First-principles data

TaNb2ReOs2 (P-3m1) by r²SCAN → calculated energy band gap 0.00 eV
tetragonal Ag2GaAlTe4 (I-4, #82) by r²SCAN → calculated energy band gap 1.16 eV
monoclinic KHgBO3 (P2_1/m, #11) by r²SCAN → calculated energy band gap 2.39 eV
CsAuS3 (C2/m) by HSE06 → calculated energy band gap 2.17 eV
orthorhombic C2H7As (Cmc2_1, #36) by r²SCAN+D4 → calculated energy band gap 4.16 eV
LiAuF4 (C2/c) by HSE06 → calculated energy band gap 4.34 eV
tetragonal RbTlSe2 (I4/mcm, #140) by HSE06 → calculated energy band gap 1.90 eV
Bi4I (C2/m) by HSE06 → calculated energy band gap 0.00 eV
Cs2CoCrS4 (C2/m) by r²SCAN+rVV10 → calculated energy band gap 0.66 eV
rhombohedral Ti3As2Te2 (R-3m, #166) by rev-vdW-DF2 → calculated energy band gap 0.00 eV
Nb3Ni4Ge2Sb2 (Pmm2) by r²SCAN → calculated energy band gap 0.00 eV
Mg2SnSe4 (I-4) by HSE06 → calculated energy band gap 2.34 eV
monoclinic TlAgCdSe2 (P2_1/c, #14) by HSE06 → calculated energy band gap 1.07 eV
Cu3NbSe3S (R3m) by HSE06 → calculated energy band gap 2.23 eV
monoclinic Cs4Cr3Br2Cl10 (Cm, #8) by r²SCAN → calculated energy band gap 0.56 eV
Cs2WO4 (C2/m) by HSE06 → calculated energy band gap 6.31 eV
SrFeScO4 (P-1) by r²SCAN+U+rVV10 → calculated energy band gap 2.59 eV
tetragonal Ca2Au2O5 (P4_2/m, #84) by PBE → calculated energy band gap 0.37 eV
tetragonal Ba2AsO (I4/m, #87) by evGW0 → calculated energy band gap 1.71 eV
monoclinic Be(HCO3)(OH) (P2_1, #4) by HSE06 → calculated energy band gap 7.95 eV
monoclinic Ba5SnBr6 (C2/m, #12) by r²SCAN+rVV10 → calculated energy band gap 0.45 eV
CeMgNi4 (F-43m) by r²SCAN → calculated energy band gap 0.00 eV
2H-LiNbSe2 by r²SCAN+rVV10 → calculated energy band gap 0.72 eV
trigonal K2NaLiBe2F8 (P-3m1, #164) by GW (G₀W₀@r²SCAN) → calculated energy band gap 12.12 eV
monoclinic EuGdO2Br (C2/m, #12) by PBE → calculated energy band gap 0.00 eV
trigonal BeAlB (P-3m1, #164) by r²SCAN → calculated energy band gap 0.00 eV
orthorhombic manganese diantimonide (I2_12_12_1, #24) by r²SCAN+rVV10 → calculated energy band gap 0.30 eV
monoclinic MgSi2O3(SO4)2 (C2, #5) by HSE06 → calculated energy band gap 6.83 eV
cubic Rb2AgRhCl6 (Fm-3m, #225) by HSEsol → calculated energy band gap 2.23 eV
RbBi3O4Cl2 (Amm2) by G0W0 with spin-orbit coupling → calculated energy band gap 3.72 eV
monoclinic BaZnOTe (P2_1/m, #11) by HSEsol → calculated energy band gap 2.97 eV
trigonal Lu2YPd2 (P3m1, #156) by r²SCAN → calculated energy band gap 0.00 eV